{"formula": "ZnEt2 adsorbed on bare 4H-SiC(11-20)", "case": "coverage 0.93 per nm², reacted: split into ZnC2H5 (on C and Si) and C2H5 (on Si), 1 Zn-C bond opened", "xc": "r2SCAN+rVV10", "remark": "this method missed its lab check; other products may be lower", "reactive adsorption energy E_ads vs. gas-phase adsorbate (more negative = stronger binding) [eV]": -3.57}
{"formula": "gaseous TaCp2(OH)3", "xc": "ωB97X-D3(BJ)", "μ [D]": 2.22}